Calculated properties

## hexagonal YGaO$_{3}$ (P6$_{3}$cm, hexagonal)
DD-r2SCANH with spin-orbit coupling results
calculated band gap E$_{g}$: 5.9 eV

## BaCo$_{2}$Si$_{2}$O$_{7}$ (C2/c, monoclinic)
r2SCAN+U results
magnetic moment: 0.0 μ_B/atom